With optB88-vdW, we obtain for Pt4S4Se3Te (space group P3m1, #156) an average DOS within approximately ±0.4 eV of the Fermi level of 0.190 states/eV per atom.
Calculations on Sn substituting for Ga in NbCo2Ga (space group Fm-3m) (1 in 8) with r²SCAN yield an average DOS within approximately ±0.4 eV of the Fermi level of 0.204 states/eV per atom, a DOS spin polarization near EF of 82.75 %, a cell spin magnetic moment of 17 μB and a maximum spin magnetic moment on a single atom of 1.225 μB.
Calculations on Sb substituting for Ag in hcp Ag (space group P63/mmc) (5.56% Sb) with WC yield an average DOS within approximately ±0.4 eV of the Fermi level of 0.287 states/eV per atom.
With r2SCAN+D3(BJ)+SOC, we obtain for a neutral missing Ge atom (v_Ge) (5-fold site) in LaRuGe3 (space group I4mm, #107) (25-atom simulation cell) an average DOS within approximately ±0.4 eV of the Fermi level of 0.460 states/eV per atom.
With HSE, we obtain for MnNiS4 (space group Imma) (remark: not the ground state) an average DOS within approximately ±0.4 eV of the Fermi level of 0.085 states/eV per atom, a DOS spin polarization near EF of 63.33 % and a maximum spin magnetic moment on a single atom of 3.392 μB.
With r²SCAN, we obtain for YSc2S3 (space group P-3m1, #164) an average DOS within approximately ±0.4 eV of the Fermi level of 0.504 states/eV per atom.
With r2SCAN+rVV10, we obtain for a neutral missing Cu atom (v_Cu) (next to 8 Cu) in RuNiCu9Al (space group P3m1, #156) (36-atom simulation cell) an average DOS within approximately ±0.4 eV of the Fermi level of 0.628 states/eV per atom.
Calculations on WTiSi2C4 (space group P3m1, #156) with LDA yield an average DOS within approximately ±0.4 eV of the Fermi level of 0.278 states/eV per atom.
With GGA-PBEsol, we obtain for a neutral missing Pt atom (v_Pt) in Pt2CuAl (space group I4/mmm, #139) (32-atom simulation cell) an average DOS within approximately ±0.4 eV of the Fermi level of 0.267 states/eV per atom.
Calculations on a neutral missing Ge atom (v_Ge) (site 4 of 12) in ordered Sn0.125Ge0.75Si0.125 (space group Cm, #8) (32-atom simulation cell) with r2SCAN+SOC yield an average DOS within approximately ±0.4 eV of the Fermi level of 0.135 states/eV per atom.
Calculations on Nb4Pd8TlInGa2 (space group Fmmm, #69) with r²SCAN yield an average DOS within approximately ±0.4 eV of the Fermi level of 0.630 states/eV per atom and an alloy formation enthalpy from the Pmmm parent compounds Nb2Pd4InGa and Nb2Pd4TlGa of 1.657 meV atom⁻¹.
Calculations on Ti3AlC (space group Pm-3m, #221) with N12 yield an average DOS within approximately ±0.4 eV of the Fermi level of 0.678 states/eV per atom.